First-principles data

r2SCAN on a learned potential's paths run on Ba-In compound Ba2In in Pnma, orthorhombic, Ba vacancy migration, path: the easiest finished: migration energy ΔEm = 0.31 eV